LAK gives Sc2SbSe (R-3m) (remark: doubtful: it includes the strain energy of another functional's geometry) an energy of formation of -1.25 eV/atom.